Simulation summary

WC run on LuYO3 (space group R3c, no. 161), (11-20)-oriented surface, 5.7 Å film finished: calculated band gap = 3.77 eV
HSE run on Pb6S5 (space group C2/m, no. 12), (110)-oriented surface, 17.6 Å film finished: calculated band gap = 0.00 eV
PBEsol+DMFT run on Sc9Al3O2 (space group P-3m1), Co substituting for Al (site 1 of 2), 11.1% Co finished: long-time d-shell moment in the paramagnet (maximum over sites) = 0.408 μB, instantaneous d-shell moment (maximum over sites) = 1.588 μB
GGA-PBEsol run on Sn4InCu2Au (space group P-3m1, no. 164), Ni_Cu defect, 1 in 8 finished: substitutional energy = -0.54 eV
GGA-PBEsol run on Mn8NbHf3 (space group R3m, no. 160) finished: DOS near EF (about ±0.4 eV) = 1.257 states/eV per atom, spin polarization near the Fermi level = 20.22 %, largest local magnetic moment (spin contribution) = 0.851 μB
DFT-LDA run on CaPtP (space group Pmc21), neutral P vacancy (site 2 of 2), 24-atom cell, from the pure elements (remark: doubtful: it includes the strain energy of another functional's geometry) finished: defect formation enthalpy ΔHf = 3.35 eV
WC run on anti-PbCl2-type cesium sulfide, neutral Kr_i defect, 48-atom cell, Cs-rich (remark: doubtful: it includes the strain energy of another functional's geometry) finished: defect formation enthalpy ΔHf = 1.15 eV
GGA-PBEsol run on In2GaBNP3 (space group P1) finished: compression modulus = 102 GPa
HSE12s run on BaCaSb (space group P4/nmm), (001) surface, 17.6 Å film finished: WF = 2.24 eV
HSE run on Pd2ZrO6 (space group P-31m, no. 162), (11-20)-oriented surface, 10.2 Å film finished: IP = 7.70 eV
HISS run on ZnAu2MgBa, film, in (100) orientation,, about 9 Å thick, with Cd for the outermost Au finished: WF = 3.10 eV
HSE run on Cr8V (space group I4/mmm, no. 139), (100)-oriented surface, 12.7 Å film finished: calculated band gap = 0.00 eV
GGA-PBEsol run on KLaFe2O6 (space group P4/mmm), neutral La vacancy, 40-atom cell, from the pure elements finished: defect formation enthalpy ΔHf = 11.32 eV
PET-MAD-S 1.6+D3(BJ) (machine-learned potential) run on Bi2Sb2S3Te3 (space group P2/m, no. 10) finished: lowest optical phonon frequency at Γ (imaginary shown as negative) = 26.65 cm⁻¹
r²SCAN run on Th7Te12 (space group P-6, no. 174), neutral V_Te defect (site 3 of 4), 38-atom cell, Te-rich finished: defect formation enthalpy ΔHf = 3.21 eV
GGA-PBEsol run on Ni2In-type NiFeGe, (10-10)-oriented surface, 10.4 Å film (remark: not the ground state) finished: WF = 4.92 eV
HSE03 run on ZnNi2Ca2 (space group Immm, no. 71) finished: DOS near EF (about ±0.2 eV) = 0.385 states/eV per atom
HSE run on AgScTe2 (space group R3m, no. 160), neutral Sc_Ag defect, 28-atom cell, from the pure elements (remark: doubtful: it includes the strain energy of another functional's geometry) finished: defect formation enthalpy ΔHf = -0.13 eV
SevenNet-0 (machine-learned potential) run on Co4Fe5Si3 (space group Imm2, no. 44) finished: S-wave velocity of the polycrystalline material = 2.547 km/s, θD from elastic constants = 384.9 K
HSEsol run on cubic calcium fluoride, (311)-oriented surface, 6.5 Å film finished: IP = 9.65 eV; vs expt.: CaF2 (Fm-3m): ionisation energy 11.96 eV (printed as work function, counted from valence band top)
GGA-PBEsol run on HfAg2P2 (space group C2/m, no. 12) finished: volume = 17.6 Å3/atom
DFT-LDA run on AlGa3In4Sb8 (space group Cm, no. 8), neutral In_Ga defect (site 2 of 3), 32-atom cell, from the pure elements (remark: doubtful: it includes the strain energy of another functional's geometry) finished: defect formation enthalpy ΔHf = -0.12 eV
r²SCAN run on Os6Ti2TaMg3 (space group Cmmm, no. 65) finished: DOS near EF (about ±0.4 eV) = 0.796 states/eV per atom, polycrystalline shear modulus in the Voigt-Reuss-Hill approximation = 94.62 GPa, E_Hill = 244.6 GPa, excess enthalpy over a mechanical mixture of P4/mmm MgTaOs2 and P4/mmm MgTiOs2 = -3.143 meV atom⁻¹, ν_VRH = 0.292, aggregate compressional wave velocity VP = 4.847 km/s
r²SCAN run on Al5ZnSc6 (space group Cmmm, no. 65), neutral V_Sc defect (14-fold site), 36-atom cell finished: DOS near EF (about ±0.4 eV) = 0.499 states/eV per atom
PBEsol+DMFT run on γ′-Ni3Al (space group Pm-3m) finished: long-time d-shell moment in the paramagnet (maximum over sites) = 0.152 μB, instantaneous d-shell moment (maximum over sites) = 0.998 μB
DFT-LDA run on potassium dichloroiodate (space group P63/mmc, no. 194) finished: elastic stiffness constant C44 = -1.84 GPa
HSE run on SnGe3Se3Te (space group Amm2) finished: unit-cell parameter a = 4.108 Å, cell parameter along the b axis = 8.221 Å, cell parameter along the c axis = 11.87 Å, density = 5.810 g/cm^3, ⟨dNN⟩ = 2.681 Å, average distance d_avg from Te to the 6 nearest atoms = 3.008 Å
r²SCAN run on CoSc7Cl12 (space group R-3, no. 148), Zr_Sc defect (next to 5 Cl and 1 Co), 1 in 14 finished: substitutional energy = 0.78 eV
LAK run on Zn2MgS3 (space group Cmc21, no. 36), (100)-oriented surface, 11.6 Å film finished: IP = 6.88 eV
SCAN+rVV10 run on GaInS2Se (space group Cmc21, no. 36) finished: calculated band gap = 1.94 eV
r²SCAN run on K2SrSnBr6 (space group R3), Te substituting for Br (site 2 of 2), 8.33% Te finished: net magnetic moment of the simulation cell (spin only) = 1 μB, largest local magnetic moment (spin contribution) = 0.272 μB
GGA-PBEsol run on ZrMgLi2SeS3 (space group Pm, no. 6) finished: average distance d_avg from Se to the 6 nearest atoms = 2.666 Å, average distance d_avg from S to the 6 nearest atoms = 2.608 Å